Simulation summary

ordered Zr0.5Ti1.5CrN3 [P2/m, #10], C on the N site (next to 4 Cr and 2 Ti), with 16.7% carbon
functional: HSE06
remark: doubtful
total spin magnetic moment of the cell: 4.081 Bohr magnetons
maximum spin magnetic moment on a single atom: 2.618 Bohr magnetons

tetragonal gamma-lithium aluminum oxide(001) slab, 7.8 Å thin film
functional: PBEsol
mean nearest-neighbour distance: 1.756 Å
film thickness t from the outermost nuclear positions: 6.423 Å
smallest interatomic separation: 1.668 Å

Ga3PAs2 [P3m1], neutral Ga vacancy (next to 1 As and 3 P), under +0.5% of biaxial strain in the (0001) plane ({111} on the underlying cubic axes), 24-atom cell, from the pure elements
functional: PBEsol
remark: doubtful: it includes the strain energy of another functional's geometry
energy of formation: 3.87 eV

Hf3ZrSe8 [P2/m], neutral Hf vacancy (site 1 of 3), 24-atom cell
functional: LDA
remark: doubtful
total spin magnetic moment of the cell: 0.000 Bohr magnetons

C3 Hf4 N1 [R-3m, #166], B on the C site (site 2 of 2), 1 of 12 replaced
functional: PBE
remark: doubtful
ΔE_sub: 1.15 eV

Hf1 S1 Se1 [P2/m, #10]
functional: PBE+D3(BJ)
mean interlayer distance: 5.942 Å

ordered GaP0.8Sb0.2(100) slab [Imm2, #44], 6.0 Å thin film
functional: HSE06@PBE
calculated band gap E_g: 0.99 eV

Ge3 Ir2 Ni1 Pd1 Si1 [Pm, #6]
functional: MACE-MPA-0 (machine-learned potential)
isotropic shear modulus μ (Hill approximation): 61.62 GPa
Hill Young's modulus E_H: 162.9 GPa
highest Gamma-point phonon wavenumber of the calculated cell: 335.7 cm^-1
formation energy referenced to the Pm phases of Ir2PdNiSi4 and Ir2PdNiGe4: -2.342 meV/atom
Poisson's ratio from the Hill-averaged bulk and shear moduli: 0.322
isotropic aggregate V_P: 4.632 km/s

Nb3 W1(110) slab [Fm-3m, #225], 6.9 Å thin film
functional: PBE
surface energy: 2.42 J/m²

Cu1 I1 Te2(100) slab [P21/c, #14], 7.9 Å thin film
functional: RPBE
remark: doubtful: it includes the strain energy of another functional's geometry
surface energy: 0.43 J/m²

Cs2 F1 I1 [P4/mbm, #127], Se on the I site, 1 of 8 replaced
functional: SevenNet-l3i5 (machine-learned potential)
ΔE_sub: 2.11 eV

ordered Mg0.5Zn0.5Se(11-20) slab [P3m1, #156], 8.3 Å thin film
functional: HSE06+D4
EA: 3.35 eV

Hf1 In1 O6 Tl1 Zr1 [Cm, #8]
functional: PBEsol
atomic volume: 19.7 A^3/atom

defect chalcopyrite cadmium thiogallate, P on the S site, 1 of 20 replaced
functional: HSE06@PBE
remark: doubtful
calculated width of the largest electronic gap close to E_F: 1.683 eV
observed: undoped CdGa2S4 (I-4): band gap = 3.58 eV (reflection spectra)

Bi2InSbTe6 [Cm], sheet, 2 layers
functional: LDA
remark: doubtful
EA: 5.03 eV

WMoS3Se [Cm]
functional: HSE06
calculated width of the largest electronic gap close to E_F: 1.344 eV
calculated energy gap between occupied and unoccupied states: 1.344 eV